slab model of the monoclinic ZrO2 (-101) surface (P21/c, free-standing, 8 cation layers), equilibrium in-plane lattice, per-area values based on the as-cut area, adsorbate-free by r²SCAN on r²SCAN+rVV10 geometries (remark: not checked against measurements) -> surface energy (mean of both faces) 1.4 J m⁻², excess energy over the monoclinic bulk crystal (space group P21/c) 391.1 meV per cation, unsigned vacuum potential jump ΔV_vac between opposite faces 0.01 eV
freestanding HfO2 membrane with (001) faces and 6 cation layers, derived from the tetragonal P42/nmc polymorph, 3.6 × 3.6 × 5.2 Å cell setting, -3% equibiaxial strain, adsorbate-free by PBEsol on r²SCAN+rVV10 geometries (remark: not checked against measurements) -> surface energy (mean of both faces, relative to the equally strained crystal) 1.3 J m⁻², formation energy from unstrained monoclinic (P21/c) bulk 586.5 meV per cation, bulk energy difference ΔE (equally strained parent crystal minus unstrained monoclinic P21/c) 253.1 meV per cation, unsigned vacuum potential jump ΔV_vac between opposite faces 0.00 eV
a free-standing (101) film of 5 cation layers cut from tetragonal (P42/nmc) Hf0.5Zr0.5O2, indexed on a 3.6 × 3.6 × 5.2 Å cell, Hf and Zr in alternate planes, with 6 H2O taken up on each face per 45 Å² cell by r²SCAN on r²SCAN+rVV10 geometries (remark: the same calculation in r2SCAN+rVV10 missed its lab check) -> surface energy (mean of both faces, relative to the crystal and free H2O at 0 K) -0.8 J m⁻², ΔE per adsorbed H2O with respect to the clean film (negative when adsorption is favored) -0.983 eV